At the DFT-HSE06 level, neutral antisite Sr on the Pb sublattice in PbSr3Te4 (space group P4/mmm) (relative to the pure elements, supercell of 32 atoms) (remark: doubtful: it includes the strain energy of another functional's geometry) shows a formation energy of -2.97 eV.

According to TM, a neutral vacancy on the Ru sublattice in ordered RuGe0.5Sn0.5 (space group P4/mmm) (relative to the pure elements, supercell of 32 atoms) (remark: doubtful: it includes the strain energy of another functional's geometry) has a formation energy of 1.32 eV.

According to PET-OMat-S (machine-learned potential), a neutral Al vacancy in HAlSO5 (space group C2/c) (32-atom cell, from the pure elements) has a formation energy of 12.68 eV.

According to DFT-HSE06, a neutral Pt interstitial in PtLa3Si3 (space group P-1) (relative to the pure elements, supercell of 28 atoms) (remark: doubtful: it includes the strain energy of another functional's geometry) has a formation energy of 0.15 eV.

At the DFT-PBEsol level, a neutral Sn vacancy in Pt9InSn2 (space group P4/mmm) (24-atom cell, from the pure elements) shows a formation energy of 3.14 eV.

At the OFR2 level, a neutral C vacancy (next to 2 Nb, 3 Ta and 1 Ti) in Ta3Nb2TiC6 (space group P-1) (24-atom cell, from the pure elements) (remark: doubtful: it includes the strain energy of another functional's geometry) shows a formation energy of 0.74 eV.

According to PET-MAD-S 1.6 (machine-learned potential), a neutral vacancy on the S sublattice (next to 1 Ca, 2 Pb and 3 Sr) in PbCaSr2S4 (space group P2/m) (relative to the pure elements, supercell of 32 atoms) has a formation energy of 4.44 eV.

According to r²SCAN+D4, a neutral F interstitial in copper fluorosilicate (CuSiF6) (space group P-1) (relative to the pure elements, supercell of 32 atoms) has a formation energy of 1.52 eV.